amorphous HfO$_2$ surface at a coverage of 6.7 OH per nm², F atom (bonded to C, and to Hf of the surface) of intact adsorbed CH3F, surface coverage 0.84 nm⁻² by r2SCAN on r2SCAN+rVV10 geometries (remark: one small patch, and a learned potential made the glass) → initial-state Bader charge of F (no core hole) -0.68 e, atoms-in-molecules (AIM) charge on F with the core vacancy present and its charge counted 0.04 e, increase in the adsorbate's Bader electron population with the core hole (an overestimate of the charge transfer) 0.12